Simulation summary

MoRuCu [I4mm, no. 107] was studied in RPA@r2SCAN, where its E_form equals 0.17 eV per atom.

MgCu2SiSe4 [Pmn21] was studied in HSE06, where its computed direct gap Eg,dir equals 2.132 eV.